Simulation summary

[HSE06+D3(BJ)] an O vacancy with added NH near the interface of amorphous HfO2 on monolayer WSe2, 2.0 Å into the amorphous HfO2 from interface 1 (remark: one site in one model; one charge is only metastable; the passivant doesn't stay bonded at the defect; this method missed its lab check): E_t − E_V (0/-1, ML WSe2) = 4.32 eV